crystal  symmetry  system  method  result
VN  P-6m2  Mn migration by the vacancy mechanism, on V's site, paired with a vacancy of V  RPBE on r2SCAN geometries  μ(Mn) at the transition state 1.80 μ_B
Co  Fm-3m  substitutional-interstitial Mn-H pair (Mn on the Co site), supercell of 108 sites, pair distance 3.05 Å, 3 shared host neighbours, H with 6 neighbouring Co  r²SCAN  local magnetic moment on Mn 3.46 μ_B; local magnetic moment on H 0.02 μ_B
W  Im-3m  manganese impurity atom on the (110) facet, Mn terrace adatom, non-reconstructed (5 4 -1) slab, steps ∥ [1-11], 11.6 Å terraces, 8.2 Å of step per adatom  GGA-PBEsol  local magnetic moment on Mn 3.3 μ_B
niobium boride (NbB2)  P6/mmm  vacancy-mediated migration of manganese, occupying the Nb lattice site, associated with a missing Nb atom  RPBE on r2SCAN geometries  μ(Mn) at the transition state 2.19 μ_B
Ru  P6_3/mmc  manganese impurity atom on the (0001) facet, unreconstructed vicinal (01-19) surface, alternating A and B steps, mean terrace width 10.5 Å, Mn substituting for a surface Ru atom at the foot of the close-packed B step (triangular microfacet), one Mn per 8.1 Å of step length  GGA-PBEsol  local magnetic moment on Mn 1.9 μ_B
titanium aluminum nitride (Ti2AlN)  P6_3/mmc  point defect Mn_Ti  PBEsol on r2SCAN geometries  local magnetic moment on Mn 2.19 μ_B